DFT results

With r2SCAN meta-GGA, we obtain for orthorhombic RbBiSbF7 in Pmn2_1 a total magnetic moment per atom of 0.00 μB per atom.
Calculations on BaPb3Bi4 in P4/mmm with r2SCAN+rVV10 yield a hyperbolic window width ΔE of 0.00 eV, a chroma C* of 3, a lightness L* of 87, a CIELAB a* of -2, a color coordinate b* of 2 and a minimum plasma energy over polarizations of 4.45 eV.
Calculations on cubic Cs2Sn2O3 in Pm-3m with r2SCAN meta-GGA yield a clamped-ion permittivity ε∞ computed with the r2SCAN functional of 4.22.
With r2SCAN, harmonic, we obtain for BaAl2Si2O8 in P-3 (at: L) a r2SCAN-calculated lowest optical vibrational frequency at Γ (minus sign for imaginary modes) of 85 cm-1, a highest Γ-point phonon frequency without LO-TO splitting (r2SCAN) of 1177 cm-1, a softest cell-doubling zone-boundary phonon in r2SCAN (imaginary frequencies given as negative) of -21 cm-1, a r²SCAN minimum phonon frequency (negative if imaginary, otherwise set to 0) of -21 cm-1, an upper limit of the r2SCAN phonon spectrum of 1264 cm-1 and a frequency of the lowest-lying L-point phonon mode with the r²SCAN functional (negative if unstable) of -21 cm-1.